DFT results

We ran PBEsol + Landauer transport on bcc Mo with interstitial C at its asymmetric 48.9° Σ51 grain boundary (1 -4 0)/(-10 -2 7) (site no. 2 of 123 in order of increasing energy from a machine-learning potential, 0.81 solutes per nm²) (remark: the same calculation in r2SCAN missed its lab check on pure metals' clean boundaries) and found that its additional specific resistance due to the solute is -0.035 fΩ m², its specific resistance is 0.947 fΩ m², its R̄ (incident from (1 -4 0) grain) is 55.4 %, its R̄ (incident from (-10 -2 7) grain) is 53.1 % and its G/A (Landauer) is 0.5730 ×10¹⁵ S/m².
When the reaction Si-H* + MoO2Cl2 → Si-MoO2Cl* + HCl on 4H-SiC(0001), with one H on each top Si atom (0.98 nm² cell, gas at 10 Pa) is calculated with transition-state theory on optB88-vdW//r2SCAN+rVV10 (remark: r2SCAN+rVV10 missed its lab check on sticking probabilities; a lower path may exist; on the hexagonally stacked one of this polytype's two terraces; with estimated vibrations), the log10 k_fwd (k_fwd in s⁻¹, adsorbed reactant) at 250 °C is -13.7.
When strontium- and fluorine-doped TiO2 anatase (1 Sr in place of titanium and 2 F in place of oxygen in 16 formula units) (stress-free P-4m2 cell, most stable atomic arrangement found) is calculated with r2SCAN+rVV10 (remark: not checked against measurements), the ⟨Ti–X⟩ bond length is 1.936 Å, the effective number of nearest neighbors around Ti is 5.8, the ⟨Sr–X⟩ bond length is 2.406 Å and the effective number of nearest neighbors around Sr is 6.
When Ni2Zn3Ge (Fd-3m) (crystal structure from r2SCAN) is calculated with r2SCAN with spin–orbit coupling, the average carrier speed at the Fermi level is 6.26 ×10⁵ m/s.
We ran scalar-relativistic Hartree-Fock on a free pair of neutral cobalt and germanium atoms (lowest-energy spin-unrestricted solution found) (remark: unlike r2SCAN's) and found that its excess of α over β electrons at an interatomic distance of 0.25 Å is 3, its excess of α over β electrons at an interatomic distance of 1.1 Å is 5, its excess of α over β electrons at an interatomic distance of 1.2 Å is 5, its excess of α over β electrons at an interatomic distance of 1.3 Å is 5 and its excess of α over β electrons at an interatomic distance of 1.4 Å is 5.
When substitutional Fe on the Si site (FeSi) in beta-silicon nitride (q = -2, S = 4/2, without phonon–carrier scattering, orientational average) is calculated with r2SCAN + T-matrix and Boltzmann transport (remark: this method missed its lab check on dopants that give free carriers; the defect's scattering is probably a little low; leaves out scattering by the defect's spin or reorientation; may not be converged in the phonon mesh; rough, as it's largely extrapolated to long waves; this method makes the pure crystal's conductivity far too high), the lattice thermal conductivity κL (300 K, 1e21 defects/cm³) is 24.6 W m-1 K-1.
We ran ωB97M-V//ωB97X-D3(BJ) on the gas-phase dissociation GaCl2(StBu)⁺ → GaCl2⁺ + StBu (remark: not checked against measurements) and found that its dissociation energy at 0 K is 2.40 eV.
When interstitial F in HfO2 (Pca21) is calculated with r2SCAN with HSE06 band edges (remark: a lower state may be missing), the highest stable charge state is 1 e and the minimum stable charge state is -1 e.
When gaseous InMe2(acac) (name: (acetylacetonato)dimethylindium) is calculated with ωB97X-D3(BJ), the E_ZPE is 5.020 eV.
We ran scalar-relativistic r2SCAN on a free pair of neutral indium and gold atoms (lowest-energy spin-unrestricted solution found) and found that its ⟨S²⟩(R = 0.9 Å) is 2.01, its ⟨S²⟩(R = 1 Å) is 2.01, its ⟨S²⟩(R = 1.1 Å) is 2.01, its ⟨S²⟩(R = 1.2 Å) is 2.01, its ⟨S²⟩(R = 1.3 Å) is 2.02 and its ⟨S²⟩(R = 1.4 Å) is 2.01.
When the recoil ejection of O from the surface of bare α-quartz SiO2(0001), closed by siloxane bridges (T = 0 K, cell area A = 1.44 nm², outward recoil ⊥ surface, outermost O bound to 2 substrate Si atoms) is calculated with r2SCAN molecular dynamics (remark: not checked against measurements), the threshold recoil energy Eth is 10.2 eV and the recoil-threshold to frozen-atom-removal energy ratio is 1.13.
When the gas-phase dissociation TaMeCl3⁻ → TaMeCl2 + Cl⁻ is calculated with ωB97M-V//ωB97X-D3(BJ) (remark: not checked against measurements; a ground state's spin is unsure), the dissociation energy at 0 K is 2.53 eV.
We ran r2SCAN meta-GGA on NiAl (nickel monoaluminide) (Pm-3m) ([211] tensile deformation with full transverse and shear relaxation) and found that its shortest interatomic distance d(Ni–Ni) at the highest stress for pairs that were neighbours before straining is 2.64 Å, its max. Ni-Ni interatomic distance at max. stress (zero-strain neighbor list) is 3.60 Å, its shortest interatomic distance d(Al–Al) at the highest stress for pairs that were neighbours before straining is 2.64 Å, its max. Al-Al interatomic distance at max. stress (zero-strain neighbor list) is 3.60 Å, its smallest nickel–aluminum separation at maximum stress between atoms that were neighbours at zero strain is 2.51 Å and its maximum Ni–Al bond length at peak stress (bonds as defined in the unstrained crystal) is 2.79 Å.
We ran one-shot HSE06 on r2SCAN+rVV10 orbitals and geometries on a substrate-free Hf0.5Zr0.5O2 film with a thickness of 8 cation layers, cut parallel to the (110) plane of the polar Pca21 crystal (spontaneous polarization along c, Hf/Zr/Hf/Zr plane sequence, top and bottom surfaces each with 1 NH3 added per 37 Å²) (remark: not checked against measurements; sensitive to the arrangement of H) and found that its ionization energy shift with respect to the bare film (referenced to the bulk band edge, average of both faces) is 0.04 eV.
We ran r2SCAN+rVV10 on the reaction C3H9Si* + H2O → C3H10OSi + H* at a full inhibitor layer of (dimethylamino)trimethylsilane (bound by SiMe3(NMe2) + H* → SiC3H9* + C2H7N; 3.0 per nm²) on hydroxylated monoclinic ZrO2(-111), with 4.5 bridging OH per nm² (1.33 nm² cell) and found that its interatomic distance across the newly formed H–O bond in the relaxed product is 0.96 Å.
When an O atom (bonded to 2 In and 1 Zn at 1.97 to 2.13 Å) in a-In–Ga–Zn–O with cation ratio In:Ga:Zn = 2:1:2 (defect-free, melt-quenched sample 3) is calculated with r2SCAN with semicore states (remark: such values missed their lab check; a learned potential made the glass), the ¹⁷O NMR quadrupolar coupling parameter C_Q is 4.00 MHz.